Calculated properties

crystal & symmetry & system & functional & remark & result \\
\hline
trigonal GeO2(10-11)/B1 LuN(100) junction & - & - & r2SCAN+rVV10 & - & interface separation energy 1.84 J/m2; interface dipole potential 2.47 eV \\
gamma-FeO(OH) & Cmc21 & - & r2SCAN with spin–orbit coupling & - & Fe orbital moment for magnetization along the a axis 0.017 Bohr magnetons; orbital moment per Fe atom for M ∥ [0 1 0.70] 0.016 Bohr magnetons \\
monoclinic Ca1 Ge1 O5 Ti1 & C2/c & O monovacancy (V_O), site multiplicity 4, Wyckoff letter e, coordinates 0 0.07 0.25 & DD-RSH-CAM & further charges may be stable; By its imaginary polar vibration the perfect crystal would distort at 0 K, and these numbers are for the undistorted form & (2+/+) level's depth below the conduction band minimum 1.26 eV \\
Co2Ir3 & R-3m & - & r2SCAN with spin–orbit coupling & - & Co orbital moment for magnetization along the a axis 0.064 Bohr magnetons \\
high-temperature monoclinic BiPO4 & - & Pb on the Bi site (Pb_Bi), at the allowed chemical potentials that minimize its formation energy & r2SCAN with HSE06 band edges & - & ΔEf(q = +1) with the Fermi energy at the VBM 0.48 eV \\
Ba3Sc2S6 & I4/mmm & - & r2SCAN with spin–orbit coupling & - & intrinsic electron or hole concentration at 600 K 1.7e+14 cm^-3 \\
monoclinic Mg1 O6 V2 & C2/c & - & GW (G₀W₀@r2SCAN) & - & calculated band-gap energy 4.99 eV \\
tetragonal B1 Ba1 Ga2 Ir2 & P4/mmm & - & r2SCAN meta-GGA & - & EFG Vzz (Ir) 20.8 ×10²¹ V/m²; EFG asymmetry parameter η at the Ir site 0.16 \\